Simulation summary

| formula | space group | case | functional | result |
|---|---|---|---|---|
| Ti5Co4Pd | P4/mmm, tetragonal | Ru incorporated on the Co sublattice (Ru(Co)) (13-fold site), 1 in 16 | DFT (PBEsol) | average DOS within approximately ±0.4 eV of the Fermi level 1.116 states/eV per atom; spin polarization near the Fermi level 12.63 %; largest on-site spin moment 0.859 μ_B |
| LaScPd6 | P4/mmm, tetragonal | neutral missing Sc atom (v(Sc)), 32-atom cell | r2SCAN+SOC | average DOS within approximately ±0.4 eV of the Fermi level 0.617 states/eV per atom |
| Au2Cu8Ge | C2/m, monoclinic | - | DFT (LDA) | average DOS within approximately ±0.4 eV of the Fermi level 0.319 states/eV per atom |
| Hf2Ge | I4/mcm | W substituting for Ge, 1 in 8 | v2-sregTM | average DOS within approximately ±0.4 eV of the Fermi level 0.665 states/eV per atom |